Computed values

Compound, Case, Method, Remark, Result
amorphous LaAlO3, "reaction Al-O + HCl → Al-Cl + H-O of one molecule with one Al-O bond, at one 1.76 Å bond picked as typical, with the attacked Al bonded to 4 O, and the leaving O to 2 Al and 1 La at angles of 120° and 134° to the bond", PBE0-D3(BJ) on r²SCAN+rVV10 geometries, a learned potential made the glass, calculated supercell bandgap at the Γ point prior to insertion of the molecule 5.87 eV
vitreous SnO2, "reaction Sn-O + HBr → Sn-Br + H-O of one molecule with one Sn-O bond, for one 1.93 Å Sn–O bond chosen for its low-energy transition state, attacked Sn coordinated by 5 O, leaving O by 2 Sn, Sn–O–Sn angle 128°", PBE0-D3(BJ) on r²SCAN+rVV10 geometries, a learned potential made the glass, calculated supercell bandgap at the Γ point prior to insertion of the molecule 3.02 eV
amorphous La2Si2O7, "reaction La-O + H2 → La-H + H-O of one molecule with one La-O bond, at one 2.64 Å bond picked as typical, with the attacked La bonded to 8 O, and the leaving O to 1 Si and 3 La at angles of 94°, 98° and 113° to the bond", r²SCAN+rVV10, a learned potential made the glass, calculated supercell bandgap at the Γ point prior to insertion of the molecule 4.90 eV; calculated supercell band gap at Γ with the unreacted molecule nearby 4.93 eV
amorphous GeS2, "reaction S-S + HBr → S-Br + H-S of one molecule with one S-S bond, at one 2.06 Å bond picked as typical, with the attacked S bonded to 1 S and 1 Ge, and the leaving S to 1 S and 1 Ge at an angle of 102° to the bond", PBE0-D3(BJ) on r²SCAN+rVV10 geometries, a learned potential made the glass, "calculated supercell bandgap at the Γ point prior to insertion of the molecule 2.72 eV; calculated supercell band gap at Γ with the unreacted molecule nearby 2.74 eV; calculated E_g (supercell, Γ, product state) 2.84 eV"
vitreous MgSiO3, "reaction Si-O + HBr → Si-Br + H-O of one molecule with one Si-O bond, at one 1.66 Å bond picked for a low transition state and for a low product, with the attacked Si bonded to 4 O, and the leaving O to 1 Si and 2 Mg at angles of 93° and 115° to the bond", PBE0-D3(BJ) on r²SCAN+rVV10 geometries, a learned potential made the glass; the molecule splits at another bond first; the attacked bond doesn't fully break, "calculated E_g (supercell, Γ, product state) 6.00 eV"
a-Si:H with 10 at.% H (H12Si108 model), "reaction Si-Si + HBr → Si-Br + H-Si of one molecule with one Si-Si bond, chosen typical bond 2.29 Å, attacked Si 1×H + 3×Si, leaving Si 4×Si at 103°, 113°, 123° to the bond", r²SCAN+rVV10, a learned potential made the glass, calculated supercell bandgap at the Γ point prior to insertion of the molecule 1.17 eV; calculated supercell band gap at Γ with the unreacted molecule nearby 1.12 eV